crystal  space group  method  result  measured
Ti3NiPd2O  Fd-3m, #227  r²SCAN  formation enthalpy -1.11 eV per atom  -
Ba2CrOsO6 (100) surface  Fm-3m, #225  r²SCAN  surface energy per unit area 1.41 J/m2  -
4H-gallium(III) phosphide (10-10) surface  P6_3mc, #186  r²SCAN  surface energy per unit area 1.02 J/m2  GaP (zinc-blende, F-43m): surface energy = 1.9 J/m² ((110) face)
BaSrSiO3(CN2)  R3c  PBE0, of the electrons alone, at long wavelengths  refr. index 1.652; birefringence δ 0.186  -